{"formula": "MnB₂", "sg": "P6/mmm, No. 191", "case": "biaxial ε∥ = -1.6%, (0001) plane", "expt.": "unstrained MnB2 (AlB2 type, P6/mmm): saturation moment per atom 0.0633 μB", "xc": "DFT-PBE", "magnetic moment [μB/atom]": 0.00}
{"formula": "Mn2PtZn", "sg": "P4mm", "xc": "DFT (LDA)", "remark": "not the ground state", "magnetic moment [μB/atom]": 1.60}